- tetragonal TiNbCN (#109): DFT-r2SCAN formation energy -1.26 eV per atom
- Pt2SSe3, neutral Se vacancy (site 6 of 6) in a sheet, 36-atom cell, from the pure elements: r2SCAN+SOC (remark: doubtful: it includes the strain energy of another functional's geometry) formation energy 2.13 eV
- Ba2HgSbBi (Cmc21), (100) surface, 9.8 Å film: SG4 (remark: doubtful: it includes the strain energy of another functional's geometry) surface energy 0.56 J/m²
- Zr4CuC2N (R-3m), (11-20) surface, 8.2 Å film: SOGGA work function 3.05 eV